Computed values

m-hafnia, Mn(Hf) center, defect charge 0, electron spin 3/2, point symmetry ~C1
functional: PBEsol on HSE06 geometries
integrated spin density summed over all Hf sites: 0.04 electrons
integrated spin density summed over all Mn sites: 2.80 electrons
integrated spin density summed over all O sites: 0.16 electrons

aqueous Si(OH)3-NHSi(CH3)3 + F⁻ reaction (Si–N cleavage, SiCN cluster model), explicit solvation by 3 further H2O, 1 mol dm⁻³ etchant, by an associative mechanism
functional: LC-ωPBE-D3(BJ)/SMD//B3LYP-D4
remark: this method missed its lab check; ωB97M-V's Si-N barriers are far below those from measured etch rates
ΔG‡ at 25 °C (maximum rise in G from the reactants or any prior minimum): 73.3 kJ mol⁻¹
log10(k_Eyring/s⁻¹) per bond at 25 °C with 1 mol/L etchant: -0.1